compound  symmetry  theory  result
Li17Mg5Pd7Ge7Te4  R3m  r2SCAN+rVV10  density ρ 5.06 g/cm^3; energy above the lowest-energy combination of other phases 36 meV atom⁻¹; atomization energy per atom 3.35 eV/atom; Fermi-level density of states 0.21 per eV per atom
Au2InAlTe4  I-4  r2SCAN+rVV10  density ρ 6.98 g/cm^3; energy above the lowest-energy combination of other phases 46 meV atom⁻¹; atomization energy per atom 3.27 eV/atom
K4RuF6  R-3c  r2SCAN  density ρ 3.39 g/cm^3; energy above the lowest-energy combination of other phases 98 meV atom⁻¹; atomization energy per atom 3.92 eV/atom
Y2GeI2  R-3m  r2SCAN+D4  density ρ 5.08 g/cm^3; energy above the lowest-energy combination of other phases -58 meV atom⁻¹
TiNb2  P-3m1  r2SCAN  density ρ 7.31 g/cm^3; energy above the lowest-energy combination of other phases 16 meV atom⁻¹; atomization energy per atom 5.84 eV/atom; Fermi-level density of states 1.38 per eV per atom
Ba3LaLu2ScO9  I4mm  r2SCAN  density ρ 6.88 g/cm^3; energy above the lowest-energy combination of other phases 58 meV atom⁻¹; atomization energy per atom 6.43 eV/atom
Hf3C2Cl2  R-3m  r2SCAN  density ρ 8.96 g/cm^3; energy above the lowest-energy combination of other phases -17 meV atom⁻¹; atomization energy per atom 6.79 eV/atom; Fermi-level density of states 0.19 per eV per atom
BPH4  Pmn21  r2SCAN+rVV10  density ρ 1.23 g/cm^3; energy above the lowest-energy combination of other phases 16 meV atom⁻¹; atomization energy per atom 3.36 eV/atom